First-principles data

According to DFT (PBEsol), rhombohedral Ru$_3$Ti$_4$ in R$\bar{3}$ (on the lattice of Ti4Co3) has a mean distance to the nearest neighbour of 2.545 Å and a mean distance from the Ru site to its 14 nearest neighbours of 2.736 Å.

At the SevenNet-0+D3(BJ) (machine-learned potential) level, Sb3S3O2 in I4/mmm shows a volume of 18.9 Å³ per atom.

According to DFT (PBEsol), monoclinic AlZn$_2$Au$_8$ in C2/m has an energy of formation of -0.20 eV per atom.

At the HSE06 hybrid DFT level, triclinic Ta$_6$S in P$\bar{1}$ shows an energy of formation of -0.38 eV per atom.